r²SCAN+rVV10 gives triclinic BiZrCl₂ in No. 2 a m*_DOS (electrons) of 1.6 m_e, a conduction-band effective DOS at room temperature of 5.1e+19 cm^-3, a gap to the next-higher conduction band of 0.27 eV, an effective mass of holes of 0.93 m_e, a valence band DOS mass of 3.5 m_e and a 300 K effective density of valence-band states NV of 1.6e+20 cm^-3.